DFT results

compound  space group  theory  remark  result
Ca3CuVO6  C2/c  PBE+U  -  volume 12 Å³/atom
orthorhombic TlBiCr2O6  Pmm2  PET-OMat-S (machine-learned potential)  -  lowest optical phonon at the zone centre (negative if imaginary) 53.79 cm⁻¹
tetragonal SrPbRu2O6  P4/mmm  DFT (LDA)  doubtful  density of states within about 0.2 eV of the Fermi level 0.883 states/eV per atom
trigonal CaLa2Hf  P-3m1  optB88-vdW  -  lowest optical phonon at the zone centre (negative if imaginary) 21.48 cm⁻¹